Simulation summary

According to EAM (force field), MoFeAl6 (C2/m) (+1.2% biaxial strain in the (100) plane) (remark: doubtful: it relaxed to a cell whose proportions differ from the given one's by over 8%) has an energy relative to the unstrained cell of 1.384 meV/atom and a mean in-plane stress, positive in tension of 1.099 GPa.
At the PBEsol level, Sr2SnPbO6 (P4/mmm) (remark: doubtful: it includes the strain energy of another functional's geometry) shows a formation energy of -2.0 eV/atom.